Crystal; Case; Functional; Remark; Result
Si–Ge bond scission in aqueous Si(GeH₃)(OH)₂-GeH₃, a molecular model of SiGe, by H2O with the aid of NH₃; 3 further explicit waters, etchant at 1 mol/L, associative path; ωB97M-V/SMD//B3LYP-D4; "this method missed its lab check; ωB97M-V's barriers for Ge and SiGe are far above those from measured etch rates"; "Gibbs energy of activation at 25 °C taken as the largest increase from the reactants or any preceding minimum 57.1 kJ/mol; decadic logarithm of the Eyring–Polanyi rate per bond in s⁻¹ at 25 °C with etchant at 1 mol dm⁻³ 2.8; Eyring log(k2/M⁻¹ s⁻¹) per bond at 25 °C and infinite dilution 2.8"
water attack facilitated by H₃PO₄(aq) on the SiN_x model cluster Si(NH₂)₂F-N(SiH₃)₂ with rupture of the Si–N bond; 3 further explicit waters, etchant at 1 mol/L, associative path; ωB97M-V/C-PCM//B3LYP-D4; "this method missed its lab check; ωB97M-V's Si-N barriers are far below those from measured etch rates"; "Gibbs energy of activation at 25 °C taken as the largest increase from the reactants or any preceding minimum 35.7 kJ/mol; decadic logarithm of the Eyring–Polanyi rate per bond in s⁻¹ at 25 °C with etchant at 1 mol dm⁻³ 6.5"
the aqueous cleavage of the Si-O bond of Si(OH)2F-OSiH3 (a cluster model of SiO2) by acid hydrolysis with H3O⁺; 2 further explicit waters, etchant at 1 mol/L, associative path; PBE0-D3(BJ)/SMD//B3LYP-D4; "this method missed its lab check; probably too high, as the hydronium must stay beside the bond"; "Gibbs energy of activation at 25 °C taken as the largest increase from the reactants or any preceding minimum 82.2 kJ/mol; decadic logarithm of the Eyring–Polanyi rate per bond in s⁻¹ at 25 °C with etchant at 1 mol dm⁻³ -1.6"
cleavage of the Ge–Ge bond in Ge(GeH₃)F₂-GeH₃ (Ge cluster model) by HF in aqueous solution; 3 further explicit waters, etchant at 1 mol/L, direct path with no adduct; ωB97M-V/SMD//B3LYP-D4; "this method missed its lab check; ωB97M-V's barriers for Ge and SiGe are far above those from measured etch rates"; "Gibbs energy of activation at 25 °C taken as the largest increase from the reactants or any preceding minimum 145.6 kJ/mol; decadic logarithm of the Eyring–Polanyi rate per bond in s⁻¹ at 25 °C with etchant at 1 mol dm⁻³ -12.7; Eyring log(k2/M⁻¹ s⁻¹) per bond at 25 °C and infinite dilution -12.7"